VAu4 (I4/m), (110) surface, 4.5 Å film
functional: PET-OMat-S (machine-learned potential)
surface energy σ: 0.99 J/m^2